At the r²SCAN level, amorphous 28.7Al₂O₃-52.9SnO₂-18.4In₂O₃ (mol%) (remark: a learned potential made the glass) shows a total dielectric constant (electronic + ionic) of 12.465.